Simulation summary

Task: estimate the r²SCAN+rVV10 result for an antipolar o-Hf₀.₅Zr₀.₅O₂ (011) film (Pbca, freestanding, 7 cation layers thick) (indexed on a 10.0 × 5.2 × 5.1 Å cell, Hf and Zr in alternate planes, bare) (remark: not checked against measurements).
Answer: surface stress f along the 7.29 Å cell axis (f > 0 for tension) 5.55 N/m, surface stress ⊥ 7.29 Å cell edge (+ tensile, − compressive) -0.78 N/m and surface shear stress magnitude along the 7.29 Å cell vector 0.02 N/m